Q: What does BEEF-vdW give for SnCdCu2Se3Te (Cm) ((010) biaxial strain, ε = -0.5%)?
A: The lowest Γ-point phonon frequency excluding acoustic modes (imaginary reported as negative) is 42.68 1/cm.